Computed values

Compound; Case; Theory; Remark; a_iso(²⁷Al) [MHz]; ²⁷Al dipolar hyperfine coupling b (A∥ = a_iso + 2b) [MHz]
α-aluminum(III) oxide; Ru_i, charge 0, spin 1, about S6 symmetry, nucleus: Al with 6 O at 1.84 to 2.13 Å and 1 Ru at 2.20 Å, 2.2 Å from the atom with the most spin, mean of 2 alike; PBEsol on HSE06 geometries; "the ground state is unsure; the isotropic part lacks core polarization"; -22.3; 0.88
w-aluminium nitride; nearest-neighbor H_i–Ge_Al pair, charge -1, spin 1/2, about Cs symmetry, nucleus: Al with 4 N at 1.84 to 1.91 Å, 3.3 Å from the atom with the most spin, mean of 2 alike; r²SCAN on HSE06 geometries; "this charge is never the stable one; rough, as it's sensitive to the k-mesh; the isotropic part lacks core polarization"; -6.23; -0.38